According to PBEsol ΔSCF on r2SCAN+rVV10 geometries, a C atom (bonded to 3 H and C) of intact adsorbed HNEtMe on clean NiAl(110) (adsorbate coverage of 1.08 per nm²) (remark: its lab check passed, but had no case like this; the hole is probably overscreened in this small cell; a charge-transfer final state, so the main line may lie higher) has a C 1s BE (vs. EF, one-point calibration to experiment) of 285.96 eV. At the rev-vdW-DF2 level, adsorbed cyclo[C(CH2CH3)(SiI2)CHCHCHCH] on the Si-terminated CoSi2(111) surface (remark: this method missed its lab check; some starts fell apart, so it may be short-lived) shows a formation energy referenced to gas-phase CH4, SiH4, HI and H2 of 4.10 eV. According to ωB97X-D3(BJ), the activated complex of the gas-phase reaction in which SiH4 silylates VOCl3 to yield VO(SiH3)Cl2 and HCl (singlet pathway) has a r(V–Cl) for the bond being broken of 2.45 angstrom, a Mayer bond order of the breaking V–Cl bond of 0.60, a r(H–Si) for the bond being broken of 1.94 angstrom, a Mayer bond order of the breaking H–Si bond of 0.17, a r_V–Si (forming bond) of 2.63 angstrom and a Mayer bond order of the forming V-Si bond of 0.73. At the CCSD(T)//ωB97X-D3(BJ) level, dissociative ionization of gaseous AlH2I into AlH2 + I⁺ + 2 e⁻ by electron impact (remark: not checked against measurements) shows a thermochemical threshold at 0 K of 13.84 eV. At the DFT (LDA) level, h-BN-like Al0.83Sc0.17N with 2.08% Gd substitution on the cation sublattice, layers constrained to be planar (zero stress, one Al39Sc8GdN48 special quasirandom structure (SQS)) (remark: not checked against measurements) shows an a of 3.360 angstrom and a c of 4.192 angstrom. According to DD-PBE0 on HSE06 geometries, the P_Ge–v_Si complex in zincblende SiGe (an ordered alloy, charge 0, spin 1/2, about Cs symmetry, nucleus: Si with 4 Ge at 2.39 to 2.43 Å, 5.91 Å from the atom with the most spin, mean of 2 alike) (remark: the isotropic part lacks core polarization) has a ²⁹Si Fermi contact term of -17.5 MHz and a ²⁹Si anisotropic hyperfine parameter b (with A∥ = a + 2b) of -4.16 MHz. According to binary-encounter-Bethe (BEB) theory on Hartree-Fock orbitals with an ωB97M-V threshold, gaseous ZnEt2(NHMe2) (name: (dimethylamine)diethylzinc) (remark: not checked against measurements) has a total ionisation cross section σ_ion for 50 eV electrons of 20.9 Å², a total ionisation cross section σ_ion for 70 eV electrons of 22.3 Å², a total ionisation cross section σ_ion for 100 eV electrons of 21.9 Å², a total ionisation cross section σ_ion for 200 eV electrons of 17.7 Å², a total ionisation cross section σ_ion for 500 eV electrons of 10.7 Å² and a total ionisation cross section σ_ion for 1000 eV electrons of 6.61 Å². According to B2GP-PLYP-D3(BJ)//ωB97X-D3(BJ), the gas-phase dissociative ionization e⁻ + AsCl2 → AsCl + Cl⁺ + 2 e⁻ (remark: not checked against measurements) has a thermochemical threshold at 0 K of 15.99 eV.